r²SCAN run on InGaZnO4 in a low-density amorphous state at 4.75 g/cm³, O atom (bonded to 1 In, 1 Ga and 1 Zn; 3.02 Å from the defect) at an O vacancy (charge +2; the missing O was bonded to 1 In and 2 Ga; nearest metals In at 2.5 Å, Ga at 2.6 Å, Ga at 2.8 Å, Zn at 3.3 Å and Zn at 3.3 Å) (remark: not checked against measurements; a learned potential made the glass; without the cell's charged background, about 0.2 eV higher per unit of positive charge; with the core hole its sign may differ) finished: O 1s binding energy shift without final-state effects, relative to the O average in the defect-free film = 0.33 eV, O 1s binding energy shift in the initial-state approximation, relative to the same atom without the defect = 0.62 eV